Simulation summary

Q: What does HSE06 on r²SCAN geometries give for an O atom (bonded to 1 In, 1 Ga and 1 Zn; 3.48 Å from the defect) at interstitial H (charge -1; as a hydroxyl; nearest metals Ga at 2.4 Å, Zn at 2.5 Å, Zn at 2.5 Å, Zn at 2.9 Å and Ga at 3.1 Å) in a-InGaZnO4 (low density, 5.53 g/cc) (remark: such values missed their lab check; a learned potential made the glass; it may ionize in a larger cell; metals trap two of the electrons, and in HSE06 such forms are almost never as stable as charge +1; includes a lasting rearrangement of the glass)?
A: The quadrupole coupling C_Q of ¹⁷O is 5.23 MHz.

Q: What does rev-vdW-DF2 give for BH3 adsorbed on the bare (111) facet of Cu (intact molecule, surface coverage 1.14 nm^-2)?
A: The shortest bond from adsorbate B to surface Cu is 2.13 Å.

Task: estimate the optB88-vdW//rev-vdW-DF2 result for the reaction cyclo[C(CH2CH3)(SiCl)CHCHCHCH]* → cyclo[C(CH2CH3)(Si)CHCHCHCH]* + Cl* on Ni-terminated δ-Ni2Si(100) (axes b < a < c) (remark: not checked against measurements).
Answer: reaction energy (each species adsorbed separately) -0.43 eV

Q: What does B3LYP-D4/C-PCM give for the aqueous cleavage of the Zn-O bond of Zn(OH)(H2O)2-OZn(OH)(H2O)2 (a cluster model of an oxide of In, Ga, Zn or Sn, such as IGZO or ITO) by acid hydrolysis with H3O⁺ (3 further explicit waters, etchant at 1 mol/L, hydrolysis) (remark: this method missed its lab check; a structure keeps a stray imaginary mode; the metal has fewer neighbors than in many solids, so may react far more easily than its film; the metal may hold too few waters; ωB97M-V's barriers on metals are below measured ones; forms with a further bridge, which can be much lower, were left out)?
A: The Gibbs energy rise at 25 °C (between the two points that set ωB97M-V's barrier) is 32.5 kJ/mol.

Task: estimate the r²SCAN+rVV10//rev-vdW-DF2 result for the reaction TaCp(CO)4(g) + Si2H6(g) → TaSi2(s) + 5/2 C2H4(g) + 4 CO(g) + 1/2 H2(g) (remark: this method missed its lab check, putting depositions too far uphill).
Answer: electronic reaction energy 2.07 eV, reaction free energy with each gas at 1 bar (200 °C) -1.28 eV, reaction free energy with each gas at 1 bar (300 °C) -1.98 eV and reaction free energy with each gas at 1 bar (400 °C) -2.67 eV

Task: estimate the LC-ωPBE-D3(BJ)/SMD//B3LYP-D4 result for Si–N bond cleavage in Si(CH3)2(NH2)-NHSiH3 (a cluster model of SiCN) by F⁻ in aqueous solution (associative pathway, 3 additional explicit waters, etchant concentration 1 mol/L) (remark: this method missed its lab check).
Answer: Gibbs energy of the reactant complex relative to the separated reactants (25 °C) 24.5 kJ/mol, Gibbs energy of the first transition state relative to the separated reactants (Si-F forms, 25 °C) 95.5 kJ/mol, Gibbs energy of the intermediate relative to the separated reactants (adduct, 25 °C) 89.2 kJ/mol, Gibbs energy of the second transition state relative to the separated reactants (Si-N breaks and H transfer, 25 °C) 102.1 kJ/mol and Gibbs energy of the product complex relative to the separated reactants (25 °C) 61.8 kJ/mol

Task: estimate the HSE06 on r²SCAN geometries result for interstitial Ga in H-free amorphous SiOC at 9% C (energetically preferred site of each cell, arithmetic mean over cells) (remark: not checked against measurements; the glass is a bond-switching model; charge or spin leaves the guest in some cells).
Answer: transition level above valence band (+3/+2) 0.59 eV and transition level above valence band (+2/+1) 0.83 eV

Task: estimate the r²SCAN on r²SCAN+rVV10 geometries result for a surface Ru atom (bonded to O and 9 Ru, and to N of the adsorbate; 0.9 Å below the adsorbate-free surface's top heavy atom) beside intact adsorbed HfCp(NMe2)3 on Ru(0001), with a quarter layer of O in hcp hollows (2×2) (coverage 0.99 per nm²).
Answer: Bader charge of Ru (ground state) 0.31 e and Bader charge of Ru (with the core hole, counting its charge) 0.01 e

Q: What does r²SCAN ΔSCF give for a H interstitial neighboring O on the N site in AlN (aluminum nitride) (charge 0, atom: Al with 1 H at 1.69 Å, 3 N at 1.89 to 1.94 Å and 1 O at 2.02 Å, 1.7 Å from the defect) (remark: such values missed their lab check, which had only other elements)?
A: The core-level Al 2p binding-energy shift (relative to the perfect crystal) is 0.42 eV, the initial-state part of the Al 2p shift (relative to the perfect crystal) is 0.47 eV and the final-state (screening) part of the Al 2p shift (relative to the perfect crystal) is -0.05 eV.

Q: What does PBE0-D3(BJ)//ωB97X-D3(BJ) give for the gas-phase dissociative ionization e⁻ + Bi(NMe2)2 → Bi(NMe2)⁺ + NMe2 + 2 e⁻ (remark: not checked against measurements)?
A: The thermochemical threshold energy at 0 K is 8.22 eV.

Q: What does LAK on r²SCAN geometries give for an O atom (bonded to 2 In and 1 Ga at 1.80 to 2.12 Å) (the higher in coupling of 2 such) in amorphous In-Ga-Zn-O (In:Ga:Zn = 2:2:1) (pristine, quenched model 2) (remark: such values missed their lab check; a learned potential made the glass)?
A: The quadrupole coupling C_Q of ¹⁷O is 4.00 MHz.

Task: estimate the TASK result for an N dangling bond (backed by two Si) near the interface of Si3N4 on Si(001) (0.6 Å from interface 2 on the amorphous Si3N4 side) (remark: one site in one model; one charge is only metastable; the glass itself may hold the carrier; the same calculation in HSE06 missed its lab check).
Answer: transition level above valence band of Si (+1/-1) -0.88 eV

Q: What does PBEsol on r²SCAN+rVV10 geometries give for perovskite CaTiO3 with 1 Ca for Ti and 1 O vacancy in 8 formula units (lowest arrangement found, stress-free, space group P1, pseudocubic axes a ≤ b ≤ c) (remark: not checked against measurements)?
A: The mean Born effective charge of Ca along a is 2.48 e, the mean Born effective charge of Ca along b is 2.52 e, the mean Born effective charge of Ca along c is 2.48 e, the mean Born effective charge of Ti along a is 6.12 e, the mean Born effective charge of Ti along b is 5.68 e and the mean Born effective charge of Ti along c is 6.01 e.

Q: What does harmonic transition-state theory on RPBE//rev-vdW-DF2 give for the reaction WOCl* → WO* + Cl* on W(110)?
A: The log10 of the forward rate constant in s⁻¹ (200 °C) is 4.3, the log10 of the forward rate constant in s⁻¹ (300 °C) is 5.8, the log10 of the forward rate constant in s⁻¹ (400 °C) is 6.8 and the log10 of the backward rate constant in s⁻¹ (300 °C, per site at unit coverages) is 11.7.

Q: What does LDA give for Hf0.5Zr0.5O2 in space group Pca2₁ (No. 29) ((101) film, in-plane biaxial strain +3%, a single quasi-random Hf16Zr16O64 configuration) (remark: not checked against measurements)?
A: The mean static permittivity (at fixed strain) is 27.2, the static permittivity normal to the film (at fixed strain) is 24.2, the mean optical permittivity is 5.33, the static permittivity along the long axis a (at fixed strain) is 21.5, the static permittivity along b (at fixed strain) is 31.2 and the static permittivity along the polar axis c (at fixed strain) is 29.0.

Q: What does HSE06 give for beta-LiAl in #227 (remark: not checked against measurements)?
A: The ballistic conductance per area (across the (001) plane) is 0.145 ×10¹⁵ S/m², the ballistic conductance per area (across the (110) plane) is 0.145 ×10¹⁵ S/m², the ballistic conductance per area (across the (111) plane) is 0.142 ×10¹⁵ S/m² and the ballistic conductance per area (mean over all planes) is 0.145 ×10¹⁵ S/m².